Task: estimate the DFT-PBEsol result for the Au₂BiPd₂(100) surface (P4/mbm) (slab thickness = 7.2 Å) (remark: doubtful: the cells may differ in a second way, such as a distortion that only some of them made, so their differences needn't come from the stated change).
Answer: WF 4.12 eV

Task: estimate the DFT-r2SCAN result for the BaGaPd(001) surface (P2₁3) (slab thickness = 10.2 Å).
Answer: WF 2.78 eV

Q: What does DFT-PBEsol give for the Mo₄NbW(100) surface (Cmm2) (slab thickness = 9.5 Å)?
A: The WF is 4.13 eV.

Task: estimate the r2SCAN+SOC result for the GaPdSc(112̄0) surface (P6̄m2) (slab thickness = 10.9 Å).
Answer: WF 4.36 eV

Task: estimate the DFT-PBEsol result for the CuGaZn₃(010) surface (Cmcm) (slab thickness = 23.0 Å).
Answer: WF 4.25 eV

Task: estimate the DFT-HSE06 result for a slab model of the (101̄0) surface of CaHgSn (thickness ~8 Å, Ag replacing the outermost Hg atoms) (remark: doubtful).
Answer: WF 4.40 eV

Task: estimate the r2SCAN+SOC result for the Mo₂TaTi(001) surface (Cmcm) (slab thickness = 4.5 Å).
Answer: WF 4.61 eV

Q: What does optB88-vdW give for the CuNb₂Ti(110) surface (P4mm) (slab thickness = 6.9 Å)?
A: The WF is 4.14 eV.

Q: What does r2SCAN+D3(BJ)-ATM give for the RuTi₂(010) surface (Cmcm) (slab thickness = 13.2 Å)?
A: The WF is 4.42 eV.

Task: estimate the optB88-vdW result for a slab model of the (0001) surface of Ir₂Mg₆Rh (film thickness ~8 Å, plane indexed on the ordered lattice).
Answer: WF 3.36 eV

Task: estimate the SOGGA result for the Rh₅RuY₆(010) surface (Cmmm) (slab thickness = 21.5 Å).
Answer: WF 3.60 eV

Task: estimate the DFT-HSE06 result for a slab model of the (110) surface of AlCoFe₄ (thickness ~8 Å, In replacing the outermost Al atoms).
Answer: WF 4.57 eV